Calculated properties

the reaction RhCp(CO)* → Rh(CO)* + (Cp)* on Rh(111) was studied in rev-vdW-DF2 (remark: this method puts whole depositions too far uphill), where its reaction energy (each species adsorbed separately) equals -0.08 eV.